{"formula": "ordered Au5Sb0.5As0.5", "sg": "R32, No. 155", "xc": "LAK", "remark": "doubtful: it includes the strain energy of another functional's geometry", "enthalpy of mixing ΔH_mix from the R32 end members Au5Sb and Au5As [meV/atom]": -0.088}